Calculated properties

r2SCAN + SOC gives hole carriers in AuAgF6 (space group R-3, #148) (remark: The undoped crystal's own electrons and holes change the coefficient by 10 μV/K or more up to 10¹⁸ per cm³ at 600 K and up to 10¹⁹ at 900 K, and the second set's often at heavier doping and lower temperature too. Those values hang on the gap, and on giving electrons and holes the same relaxation time. r2SCAN usually makes a gap too narrow. HSE06 gives these bands a gap of 1.39 eV) a thermoelectric power at 900 K and a carrier density of 1e+18 cm⁻³ of 111 uV/K, a thermoelectric power at 900 K and a carrier density of 1e+19 cm⁻³ of 342 uV/K, a thermoelectric power at 900 K and a carrier density of 1e+20 cm⁻³ of 410 uV/K and a thermoelectric power at 900 K and a carrier density of 1e+21 cm⁻³ of 217 uV/K. r2SCAN + SOC gives holes in beta-Sn2P2O7 (space group P-1) (remark: The holes are so heavy that they may hop rather than move in bands, which the calculation assumes) a thermoelectric power at 900 K and a carrier density of 1e+18 cm⁻³ of 762 uV/K, a thermoelectric power at 900 K and a carrier density of 1e+19 cm⁻³ of 563 uV/K, a thermoelectric power at 900 K and a carrier density of 1e+20 cm⁻³ of 365 uV/K and a thermoelectric power at 900 K and a carrier density of 1e+21 cm⁻³ of 173 uV/K.